ZrIrPdAl in F-43m / HSE06 / computed band gap Eg 0.00 eV
Ca₂PbBr₆ in C2/m, 2D sheet, layer count 2 / HISS+SOC / computed band gap Eg 4.08 eV
MgCu2In2S5 in Cm, (010) surface, 3.9 Å film / HLE16 / computed band gap Eg 1.78 eV
NiCu₂Sn₄ in C2/m, (001)-oriented surface, 15.4 Å thick film / HSE06 / computed band gap Eg 0.00 eV
HfZrSn₂S₈, (100) surface slab, roughly 12 Å in thickness, outermost S sites occupied by Te / optB88-vdW / computed band gap Eg 0.00 eV
Fe₇GaAl₄ in P3̄m1, (101̄0)-oriented surface, 10.5 Å thick film / PBEsol / computed band gap Eg 0.00 eV
Pb₄SnSSe₄ in R3m, (112̄0)-oriented surface, 4.3 Å thick film / HSE06 / computed band gap Eg 1.99 eV
Ta₄W, (100) surface slab, ~7 Å thick ({210} of the parent cubic lattice) / HSE06 / computed band gap Eg 0.00 eV
Sn₂Ge₂STe₃ in Cm / HSE06 / computed band gap Eg 0.45 eV
manganese monoboride in Cmcm, (100)-oriented surface, 8.7 Å thick film / PBEsol+DMFT / computed band gap Eg 0.00 eV [lab value: bulk MnB (Pnma): band gap = 0 eV (a metal, no gap)]
SbVS₄ in C2/m / r2SCAN+D3(BJ) / computed band gap Eg 0.00 eV
MgPbSnSe₃ in P3m1, (112̄0)-oriented surface, 4.1 Å thick film / HSE06 / computed band gap Eg 2.57 eV
Ti2GaN in R3m, (11-20) surface, 5.9 Å film / LDA / computed band gap Eg 0.00 eV
CrMn2Si in P4/mmm, (110) surface, 7.9 Å film / PBEsol+DMFT / computed band gap Eg 0.00 eV
Zr₂ZnAl, (100) surface slab, ~11 Å slab cut parallel to {110} of the tetragonal parent structure, with Ga occupying the outermost Al sites / HSE12s / computed band gap Eg 0.00 eV
Zn₂Ge₃O₈, (100) surface slab, ≈10-Å-thick layer with the outermost Zn substituted by Mg, indices in the ordered crystal's lattice basis / HSE06 / computed band gap Eg 4.53 eV